Computed values

[r²SCAN] orthorhombic Ni3 V1 (Pmmn, orthorhombic): formation energy from the elements = -0.22 eV/atom
[r²SCAN] monoclinic O5 Y2 Zn2 (P2_1/c, monoclinic): formation energy from the elements = -2.80 eV/atom
[r²SCAN] rhombohedral ordered Ge0.75Si0.25 (R-3, rhombohedral): formation energy from the elements = 0.18 eV/atom
[r2SCAN+rVV10] Cu2Sn2O5 (P-1): formation energy from the elements = -1.31 eV/atom